DFT results

AuLa₂LiO₂TeS (Pm), periodic 2/2 multilayer by DFT-PBEsol -> volume 19.3 Å³/atom